First-principles data

We ran r2SCAN on LuAlHF5 (#107) (remark: doubtful: the cell and its end members may not have kept one structure) and found that its ΔH_mix relative to LuAlF6 (Fm-3m) and LuAlH6 (Fm-3m) is 3.291 meV/atom.